First-principles data

According to PBEsol, La₃BC₂N (space group Cmcm, No. 63) has a total magnetic moment per atom of 0.00 Bohr magnetons per atom.
At the r2SCAN+rVV10 level, PtGeSe (space group Pca2₁, No. 29) shows a total magnetic moment per atom of 0.00 Bohr magnetons per atom.
At the r²SCAN level, Co₃CuAl₄ (space group Im3̄m, No. 229) (remark: the magnetic order is undecided) shows a total magnetic moment per atom of 0.25 Bohr magnetons per atom.
According to r²SCAN, Co₃RuPd₂ (space group P4/mmm, No. 123) has a total magnetic moment per atom of 1.24 Bohr magnetons per atom.
At the r²SCAN level, NaAlSe₂ (space group I4̄2d, No. 122) shows a total magnetic moment per atom of 0.00 Bohr magnetons per atom.
According to r2SCAN+rVV10, Al₂OTe₂ (space group P3̄m1, No. 164) has a total magnetic moment per atom of 0.00 Bohr magnetons per atom.
According to r²SCAN, Sc5Os2O12 (space group C2/m) has a total magnetic moment per atom of 0.00 Bohr magnetons per atom.
At the r²SCAN level, MoOsB₄ (space group Pnma, No. 62) shows a total magnetic moment per atom of 0.00 Bohr magnetons per atom.
At the r2SCAN+rVV10 level, KBaPtBi (space group Ama2, No. 40) shows a total magnetic moment per atom of 0.00 Bohr magnetons per atom.
According to r2SCAN+rVV10, K₂La₂Se₃ (space group R3̄m, No. 166) has a total magnetic moment per atom of 0.00 Bohr magnetons per atom.
According to r2SCAN+rVV10, Sr₂PtO₃ (space group Ama2, No. 40) has a total magnetic moment per atom of 0.00 Bohr magnetons per atom.
At the r²SCAN level, CoNi₂Cu₄ (space group I4/mmm, No. 139) (remark: the magnetic order is undecided) shows a total magnetic moment per atom of 0.00 Bohr magnetons per atom.
At the r2SCAN+U+rVV10 level, Fe₇Si₃O₁₀(OH)₈ (space group P1, No. 1) (remark: the magnetic order is undecided) shows a total magnetic moment per atom of 0.56 Bohr magnetons per atom.
At the HSE06 level, Rb₂BaPt₂(CN)₈ (space group P4/mmm, No. 123) shows a total magnetic moment per atom of 0.00 Bohr magnetons per atom.
According to r2SCAN+rVV10, Mg₈MoSn₇Sb₁₅Te (space group P1, No. 1) has a total magnetic moment per atom of 0.00 Bohr magnetons per atom.
According to HSE06, Lu₃Ga₅O₁₂ garnet has a total magnetic moment per atom of 0.00 Bohr magnetons per atom.
According to r²SCAN, Ir₂Cu₂Au₂Be₂Al (space group I4/mmm, No. 139) has a total magnetic moment per atom of 0.00 Bohr magnetons per atom.
At the r²SCAN level, Ba₉MnSn₉Ge₈ (space group R3m, No. 160) (remark: the magnetic order is undecided) shows a total magnetic moment per atom of 0.19 Bohr magnetons per atom.
At the r2SCAN+rVV10 level, Hf₈HgGa₂C₄Bi₄ (space group Pmm2, No. 25) shows a total magnetic moment per atom of 0.00 Bohr magnetons per atom.
According to r²SCAN, LaBiO₃ (space group R3c, No. 161) has a total magnetic moment per atom of 0.00 Bohr magnetons per atom.
According to r²SCAN, Mg₅Cr₇O₁₆ (space group C222₁, No. 20) (remark: the magnetic order is undecided) has a total magnetic moment per atom of 0.29 Bohr magnetons per atom.
At the r2SCAN+rVV10 level, CaHgMo2O8 (space group P-1) shows a total magnetic moment per atom of 0.00 Bohr magnetons per atom.
At the r2SCAN+rVV10 level, CsTaSb₂ (space group I4/mcm, No. 140) shows a total magnetic moment per atom of 0.00 Bohr magnetons per atom.
According to r²SCAN, LiCu5Pt6O12 (space group P2/m) has a total magnetic moment per atom of 0.03 Bohr magnetons per atom.